Simulation summary

Si(110)/SiO₂ interface, model 2, Si dangling bond (backed by three Si, a centre of the Pb family) near the interface, z = 1.2 Å into Si, with z = 0 at interface 1 / HISS (remark: one site in one model; the same calculation in HSE06 failed its lab check) / effective electron correlation energy, U_eff, of the defect in charge state 0 1.16 eV
gaseous Ir(iPr-amd)(CO)⁻, anion of: carbonyl(N,N'-diisopropylacetamidinato)iridium / ωB97M-V//ωB97X-D3(BJ) / multiplicity of the most stable spin state 2
amorphous InGaZnO₄, O atom (bonded to 2 In, 1 Ga and 1 Zn; 3.77 Å from the defect) at interstitial H (charge -1; as H on metal; nearest metals Zn at 1.6 Å, Zn at 1.7 Å, Ga at 2.5 Å, Ga at 2.8 Å and In at 3.5 Å) / HSE06 on r2SCAN geometries (remark: such values missed their lab check; a learned potential made the glass; usually not the lowest form at this charge; includes a lasting rearrangement of the glass) / ¹⁷O quadrupolar coupling constant C_Q 3.44 MHz
SiMe2Cl2 adsorbed on bare anatase TiO2(101), 0.86 intact molecules per nm² / r2SCAN+rVV10 (remark: not checked against measurements; at best metastable, as a reacted form is lower in r2SCAN+rVV10) / binding energy to the surface (negative if bound) -0.85 eV
epsilon1-copper germanide, averaged over orientations, grain-boundary-free, specularity parameter 0, a shorter than b / r2SCAN + a Boltzmann size-effect model (remark: not checked against measurements; its bulk resistivity comes from a calculation that missed its lab check) / 295 K resistivity of a square nanowire, 5 nm × 5 nm cross-section 26.6 uOhm cm / 295 K resistivity of a square nanowire, 10 nm × 10 nm cross-section 17.0 uOhm cm / 295 K resistivity of a square nanowire, 20 nm × 20 nm cross-section 12.1 uOhm cm / 295 K resistivity of a square nanowire, 50 nm × 50 nm cross-section 9.29 uOhm cm
single Mo adatom on one layer of pseudomorphic Zn on Cu(111) / r2SCAN+rVV10 (remark: functionals disagree on its spin; the added element's arrangement is assumed) / shortest adatom–Zn bond length at the saddle point of the hop with the lowest activation energy 2.61 Å / transition-state height above the clean surface's topmost atom, for the lowest-barrier hop 2.01 Å / Bader charge at the saddle point for the most favorable hop 0.32 e / absolute value of the Hirshfeld-projected spin moment on the adatom, easiest-hop TS 4.12 Bohr magnetons
gas-phase reaction V(iBu)Cl3 → VCl3 + iBu / ωB97M(2)//PBE0-D3(BJ) / reaction enthalpy for bond cleavage at 298 K 196.7 kJ mol⁻¹
CH₂FCF + F channel of gas-phase CH₂FCF₂ dissociation, parent molecule: 1,1,2-trifluoroethyl radical / CCSD(T)//ωB97X-D3(BJ) (remark: not checked against measurements) / bond strength (BDE, 0 K) 4.53 eV
cubic AuLiMgSn (F4̄3m), at the r2SCAN equilibrium geometry / LAK + Boltzmann transport with a constant relaxation time (remark: the same calculation in r2SCAN missed its lab check on Hall coefficients for a constant mean free path; the lattice has imaginary phonons at 295 K in one or more functionals) / weak-field ordinary Hall coefficient at 295 K 14.8 ×10⁻¹⁰ m³/C
wurtzite gallium nitride (P6₃mc), Ga-site Tc, total magnetic moment 2 μB for q = +2 and 1 μB for q = +1 / DD-r2SCAN (remark: such barriers missed their lab check, and real ones can be far lower) / classical electron capture barrier at charge +2 from the configuration coordinate diagram 0.97 eV / activation barrier for capture of an electron at charge +2, Marcus model 0.84 eV / hole capture barrier Eb (classical, CCD, initial charge state q = +1) 0.79 eV / Marcus-theory energy barrier to hole capture, initial charge +1 0.74 eV
Yb-doped m-Hf₀.₅Zr₀.₅O₂ (P21/c), 6.25 cat% Yb, with 1.56% compensating O vacancies, fully relaxed, single Hf₁₅Zr₁₅Yb₂O₆₃ SQS / PBEsol (remark: not checked against measurements) / direction-averaged optical permittivity 5.05
Sb_4 cluster on an h-BN monolayer, minimum-energy piled-up or vertical arrangement / r2SCAN+rVV10 / smallest Sb-Sb separation within the cluster 2.82 Å / shortest distance to a surface N atom 3.63 Å / cluster charge by Bader (QTAIM) partitioning 0.04 e / ms of the cluster (Hirshfeld, net) 0.0 Bohr magnetons / energy to detach the cluster from the support with its shape held frozen (positive if bound) 0.49 eV
SeCl(SH)(g) dissociating to SeCl(g) and SH(g) / CCSD(T)//ωB97X-D3(BJ) (remark: not checked against measurements) / bond strength (BDE, 0 K) 2.34 eV
rutile TiO₂ with 2 Ti replaced by Al and 1 oxygen vacancy in a supercell of 8 formula units, lowest-energy configuration found, (101) film under +1% biaxial strain, space group P1 / r2SCAN+rVV10 (remark: not checked against measurements) / oxygen character of the valence-band-edge states 0.97 / Ti weight at the conduction band minimum (CBM) 0.89 / O weight at the conduction band minimum (CBM) 0.09
cubic zirconium trialuminide (Al₃Zr) (Pm3̄m), random distribution of zirconium vacancies, 23% of Zr sites, equivalent to 5.8 per 100 total lattice sites, no thermal vibrations, isotropic average / LDA + Kubo-Greenwood on PBEsol geometries (remark: not checked against measurements) / residual (zero-temperature) resistivity 84.9 uOhm cm / specific residual resistivity of the defects ρ0/c 15 μΩ cm per % of sites
the reaction TaCp(NH)(CO)* → TaCpN(CO)* + H* on N-terminated ε-TaN(10-11) / harmonic transition-state theory on RPBE//rev-vdW-DF2 / log10 of the forward rate constant in s⁻¹ at 200 °C 2.0 / log10 of the forward rate constant in s⁻¹ at 300 °C 4.0 / log10 of the forward rate constant in s⁻¹ at 400 °C 5.4 / log10 kb (s⁻¹ per site, unit coverages) at 300 °C 0.1
β-Si3N4(0001) with 6.0 NH2 and 6.0 NH per nm², reaction Hf-N-H* + BCl3 → Hf-N-BCl2* + HCl (next cycle's ligand exchange; following N-H* + HfCl4 → N-HfCl3* + HCl and then N-HfCl3* + NH3 → N-HfCl2(NH2)* + HCl and then N-HfCl2(NH2)* + NH3 → N-HfCl(NH2)2* + HCl and then N-HfCl(NH2)2* + NH3 → N-Hf(NH2)3* + HCl; the grafted Hf is bonded to one N and two NH2 of the surface), 1.50 nm² cell / ωB97M-V//r2SCAN+rVV10 (remark: not checked against measurements) / E_ads of the unreacted molecule (negative = bound) -2.52 eV / ΔE_rxn from the separated reactants to the separated products -1.78 eV / energy of reaction from isolated reactants to adsorbed products, before any product desorbs -2.27 eV / product desorption energy 0.49 eV
cyclo[C(CH2CH2)CHCHCHCH] adsorbed on Ru(10-11) / rev-vdW-DF2 (remark: this method missed its lab check) / E_f (vs. CH₄(g), H₂(g)) 4.61 eV
gaseous TiF2(OH)⁺, singlet, cation of: difluoro(hydroxo)titanium / ωB97X-D3(BJ) / ZPE correction 0.476 eV / lowest harmonic vibrational wavenumber 124 cm⁻¹ / highest ν_harm 3799 cm⁻¹
SiH3(NMe2) adsorbed on fluorinated monoclinic HfO2(001), with 7.6 bridging F per nm², coverage 0.95 per nm², intact / rev-vdW-DF2//r2SCAN+rVV10 (remark: not checked against measurements; one of several forms of this termination; the surface is metastable, as it has a lower form; at best metastable, as a reacted form is lower in r2SCAN+rVV10) / binding energy to the surface (negative if bound) -1.11 eV
In-Zn-O in the amorphous phase (In:Zn at. ratio 1:1), O atom (bonded to 2 In and 1 Zn; 3.42 Å from the defect) at an O vacancy (charge 0; the missing O was bonded to 3 In and 1 Zn; nearest metals In at 2.0 Å, In at 2.4 Å, Zn at 2.6 Å, In at 2.8 Å and Zn at 3.4 Å) / LAK on r2SCAN geometries (remark: such values missed their lab check; a learned potential made the glass) / ¹⁷O quadrupolar coupling constant C_Q 4.87 MHz
hydrogenated amorphous silicon carbide (a-SiC:H, 42 at.% H, Si₄₀C₄₄H₆₀ cell), reaction Si-H + H2 → Si-H + H2 of one molecule with one Si-H bond, average of 3 typical bonds / rev-vdW-DF2 on r2SCAN+rVV10 geometries (remark: barely checked against measurements; the glass is a bond-switching model; probably about 0.2 eV too low, to judge by coupled cluster on molecules) / TS energy (relative to the isolated molecule and bare glass) 2.69 eV / activation energy Ea from the lowest-energy pre-reaction state at the bond 2.52 eV
Si_Co in CoAl(110) (Al/Co-terminated, site depth 4.1 Å) / rev-vdW-DF2 / vertical position of Si above the clean surface's outermost atoms -4.02 Å / distance of Si from the ideal lattice position 0.12 Å / shortest Si–Al distance 2.53 Å / shortest Si–Co distance 2.69 Å / AIM atomic charge q_Si -1.40 e / maximum host-atom displacement 0.17 Å
In- and Nb-codoped o-Hf₀.₅Zr₀.₅O₂ (Pca2₁), In at 12.5% and Nb at 12.5% of the cation sublattice, unstressed, one Hf₁₂Zr₁₂In₄Nb₄O₆₄ SQS, uniform polarization inversion, SA-type oxygen displacement across the cation planes, Pbcm structure on the path / r2SCAN+rVV10 (remark: this method missed its lab check; real films switch at far lower fields) / intrinsic Ec from the steepest slope of the path (forward) 15.8 MV/cm / theoretical intrinsic coercivity from the steepest slope of the polarization-reversal path, backward 14.6 MV/cm
gas-phase dissociation MoCl4(OtBu) → MoCl4 + OtBu / ωB97M-V//ωB97X-D3(BJ) (remark: not checked against measurements) / bond strength (BDE, 0 K) 2.41 eV
the reaction Rh(CH3CH(CH2)CH3)(PF3)2* → Rh(CH3C(CH2)CH3)(PF3)2* + H* on Al/Rh-terminated RhAl(110) / RPBE//rev-vdW-DF2 (remark: this method puts whole depositions too far uphill; a bond is so stretched that an adsorbate may be little more than its pieces) / energy of reaction with all species adsorbed separately -0.39 eV
tetragonal B₂BaIr₂ (I4/mmm), at the r2SCAN equilibrium geometry / r2SCAN+SOC / Sharvin conductance per unit area through the (001) plane 0.190 ×10¹⁵ S/m² / Sharvin conductance per unit area through the (100) plane 0.276 ×10¹⁵ S/m² / Sharvin conductance per unit area through the (110) plane 0.301 ×10¹⁵ S/m² / Sharvin conductance per unit area through the (101) plane 0.271 ×10¹⁵ S/m² / Sharvin conductance per unit area through the (111) plane 0.296 ×10¹⁵ S/m²
diamond cubic Si (Fd-3m), interstitial vanadium (V, which isn't a vacancy), net spin 4 μB at charge +1 and 5 μB at charge 0 / HISS (remark: the spin is unsure; this level is far from its measurements; such values missed their lab check) / vertical optical ionization energy, electron to the conduction band, initial charge state 0 0.08 eV / photon energy of vertical emission on hole capture at charge 0, if radiative 1.34 eV / vertical valence-band-to-defect transition energy, initial charge +1 1.42 eV
cubic silver (Ag) (Fm3̄m), substitutional Cu-In pair (both on Ag sites), periodic simulation cell of 108 sites / r2SCAN (remark: this method missed its lab check on indium's pairs in Cu and Ag) / Eb of the most stable configuration found (Eb > 0 for attraction) 0.030 eV
the reaction MoO2F* → MoOF* + O* on Mo(111) / harmonic transition-state theory on optB88-vdW//rev-vdW-DF2 (remark: the same calculation in rev-vdW-DF2 missed its lab check on barriers) / log10 of the forward rate constant in s⁻¹ at 200 °C 3.4 / log10 of the forward rate constant in s⁻¹ at 300 °C 5.2 / log10 of the forward rate constant in s⁻¹ at 400 °C 6.4 / log10 kb (s⁻¹ per site, unit coverages) at 300 °C 8.4
Y-O bond breaking by HF₂⁻(aq) in Y₂O₃ modeled as an Y(OH)₂(H₂O)-OY(OH)₂(H₂O) cluster, microsolvated by 3 additional H2O, etchant at 1 M, associative route (new group binds the metal first), not the lowest identified / PBE0-D3(BJ)/SMD//B3LYP-D4 (remark: this method missed its lab check; the metal has fewer neighbors than in many solids, so may react far more easily than its film; the metal may hold too few waters; ωB97M-V's barriers on metals are below measured ones; forms with a further bridge, which can be much lower, were left out) / Gibbs free energy of activation ΔG‡ at 25 °C for the greatest climb from the reactants or any previously reached minimum 41.8 kJ mol⁻¹
gas-phase reaction AlMe2(NEtMe) → AlHMe2 + MeN=CHMe / PBE0-D3(BJ) (remark: not checked against measurements) / reaction enthalpy at 298 K 173.2 kJ mol⁻¹ / reaction entropy at 298 K and 1 bar 169 J/(mol K)